At the r²SCAN level, tetragonal VPd4Au3 [I4/mmm, tetragonal] shows an E_form of -0.19 eV/atom.